Computed values

product adduct of CH3OH and SiCl(OSiH3)3 resulting from the gas-phase reaction between HCl and Si(OCH3)(OSiH3)3, singlet; second reactant: a molecular model of a methoxy group; surface modeled: silica by PBE0-D3(BJ)//ωB97X-D3(BJ) (remark: not checked against measurements) => enthalpy relative to the separated reactants at 298 K -11.5 kJ mol⁻¹
melt-quenched amorphous InGaZnO4 (quench rate 3 K/ps), In atom (bonded to 6 O; 2.81 Å from the defect) at an O vacancy holding two H (charge +2; as one H on metal and a hydroxyl; the missing O was bonded to 3 In and 1 Zn; nearest metals In at 2.1 Å, In at 2.1 Å, In at 2.6 Å, Zn at 2.7 Å and Ga at 3.2 Å) by LAK on r2SCAN geometries (remark: such values missed their lab check, which had only other elements; a learned potential made the glass) => quadrupole coupling constant C_Q of ¹¹⁵In 166 MHz
clean TiN(100), reaction MoO2Cl* → MoO2* + Cl* (further dissociation; following MoO2Cl2 → MoO2Cl* + Cl*; the grafted Mo is bonded to one N and one Ti of the surface), 1.16 nm² cell by r2SCAN+rVV10 (remark: other bonds change too) => d(Mo–Cl) at the TS (bond cleaved) 3.76 Å, lower bound on the imaginary frequency of the transition state 38 1/cm
Tl3Lu5 [P6_3/mcm], r2SCAN structure by LAK + Boltzmann transport with a constant relaxation time (remark: the same calculation in r2SCAN missed its lab check on Hall coefficients for a constant mean free path; the mean Hall coefficient's sign depends on the scattering that is assumed) => weak-field ordinary Hall coefficient at 295 K with the magnetic field along the a axis -7.84 ×10⁻¹⁰ m³/C, 295 K low-field ordinary Hall coefficient (B along c, electrons negative, holes positive) 0.550 ×10⁻¹⁰ m³/C, orientation-averaged normal Hall coefficient at 295 K (low field, negative for n-type conduction) -5.04 ×10⁻¹⁰ m³/C
lutetium-doped wurtzite AlN (25% of cation sites), stress-free, one quasi-random Al36Lu12N48 cell by HSE (remark: the same calculation in r2SCAN+rVV10 missed its lab check) => optical dielectric constant normal to the c-axis 4.64, ε_zz^∞ (z ∥ c) 4.81
θ-Al2O3 [C2/m], Si on Al's site next to interstitial H, in its lowest form at each charge by HSE (remark: the pair may not be bound; not checked against measurements) => Fermi level above E_V at which the stable charge state changes between +2 and 0, for a hydrostatic volume change of -1.5% 3.620 eV, Fermi level above E_V at which the stable charge state changes between +2 and 0, for a hydrostatic volume change of +1.5% 3.625 eV, (+2/0) charge transition level above the VBM at -2% biaxial strain in the (001) plane 3.555 eV, (+2/0) charge transition level above the VBM at +2% biaxial strain in the (001) plane 3.695 eV, defect level E(+2/0) − E_v, uniaxially stressed along [100] to -1% strain 3.628 eV, defect level E(+2/0) − E_v, uniaxially stressed along [100] to +1% strain 3.617 eV
aqueous reaction in which NH3 breaks the Sn-O bond of the Sn(CH3)(OH)2-OSn(OH)2CH3 cluster (a model for a tin-oxo metal oxide resist), 3 further explicit waters, etchant at 1 mol/L, a path on which the metal first binds the new group by r2SCAN-D4/SMD//B3LYP-D4 (remark: this method missed its lab check; the change with temperature is unreliable; the metal has fewer neighbors than in many solids, so may react far more easily than its film; the metal may hold too few waters; ωB97M-V's barriers on metals are below measured ones; forms with a further bridge, which can be much lower, were left out) => log10 k (Eyring, per bond, k in s⁻¹, 80 °C, 1 M etchant) 9.1
the gas-phase ion-pair formation e⁻ + RhCp(OH2) → RhCp⁻ + H2O⁺ + e⁻ by B2GP-PLYP-D3(BJ)//ωB97X-D3(BJ) (remark: not checked against measurements) => minimum energy thermochemically required for the reaction at 0 K 12.43 eV